compound & space group & case & functional & remark & result \\
\hline
cotunnite-type CaH$_{2}$ & - & (010) face, 7.1 Å thick layer & r2SCAN+D3(BJ) & doubtful: it includes the strain energy of another functional's geometry & surface energy 0.88 J/m² \\
monoclinic ordered Sn$_{0.5}$Ge$_{0.5}$S & Cm & (010) face, 7.7 Å thick layer & LDA & - & ionization energy 4.81 eV \\
trigonal ordered Si$_{0.5}$Ge$_{0.25}$Sn$_{0.25}$ & P3m1 & - & PBEsol & - & lattice constant a 4.062 Å; lattice constant c 6.731 Å \\
monoclinic ordered W$_{0.6}$Mo$_{0.4}$ & C2/m & (100) face, 13.0 Å thick layer & PBEsol & doubtful: it includes the strain energy of another functional's geometry & surface energy 3.70 J/m² \\
orthorhombic MoMn & Cmmm & (010) face, 4.2 Å thick layer & WC & doubtful: it includes the strain energy of another functional's geometry & surface energy 3.06 J/m² \\
trigonal In$_{4}$Al$_{2}$PSb$_{5}$ & P3m1 & neutral $\mathrm{V_{Al}}$ defect (next to 3 P and 1 Sb), 36-atom supercell, referenced to the pure elements & revTPSS & doubtful: it includes the strain energy of another functional's geometry & formation energy 1.88 eV \\
monoclinic InScO$_{3}$ & C2/m & (001) face, 13.1 Å thick layer & PBEsol & - & surface energy 0.80 J/m² \\
trigonal WMo$_{3}$S$_{4}$Te$_{4}$ & P3m1 & $\mathrm{P_{S}}$ defect (site 3 of 4), 1 out of 16 & MACE-MPA-0 (machine-learned potential) & doubtful: it includes the strain energy of another functional's geometry & substitution energy 1.39 eV \\
tetragonal Hf$_{2}$VRh & P4/mmm & - & PBEsol & - & volume 16.8 Å³ per atom \\
tetragonal ZnGeSb$_{2}$ & P$\bar{4}$m2 & isolated sheet, 2 layers thick & rev-vdW-DF2 & - & work function 4.63 eV \\
orthorhombic V$_{2}$RuCoSi$_{2}$ & Pmn2$_{1}$ & (100) face, 7.4 Å thick layer & r2SCAN & - & work function 4.73 eV \\
CdPb$_{2}$Br$_{6}$ & - & isolated sheet & r2SCAN & - & electron affinity 3.72 eV \\